formula; space group; system; measured; functional; remark; result
ZnMgAsO4F; C2/c, monoclinic; -; -; mBJ; doubtful; direction-averaged hole mass m_h (harmonic mean) 4.103 m_0
α-AgGaO2; R-3m; -; -; DFT (PBEsol); -; "elastic stiffness c33 438.8 GPa; elastic stiffness c44 16.51 GPa; VRH Poisson's ratio 0.357"
D022 Ni3Al; -; -; Ni3Al (L1_2, Pm-3m): bulk modulus 173.9 GPa; DFT (PBEsol); -; bulk modulus B_0 202 GPa
V2ZrCo3; P4/mmm, tetragonal; -; -; DFT (PBEsol); -; "electronic density of states near the Fermi level (within about 0.2 eV) 1.041 states/eV per atom; spin polarization near E_F 25.87 %; maximum local spin moment 1.128 μB; E_MAE (easy axis > 0) -0.013 meV per atom; magnetocrystalline anisotropy energy density (positive for an easy axis) -0.158 MJ/m³; orbital contribution to the magnetic moment of the most magnetic element 0.019 μB"
Fe3Pt2; P63/mmc, hexagonal; -; -; PBEsol+SOC; -; total magnetic moment per atom 1.97 μB/atom
C6H6IN; P21/m; -; -; HSE06+D3(BJ); doubtful: it includes the strain energy of another functional's geometry; formation enthalpy -0.04 eV/atom
Mg2Ir2Ga3; C2/m, monoclinic; -2.4% biaxial strain in the (001) plane; -; DFT-LDA; -; electronic density of states near the Fermi level (within about 0.2 eV) 0.339 states/eV per atom
Ti3Au2In; P4/mmm, tetragonal; at 8 GPa; -; r²SCAN-L; -; "electronic density of states near the Fermi level (within about 0.2 eV) 0.773 states/eV per atom; spin polarization near E_F 6.77 %"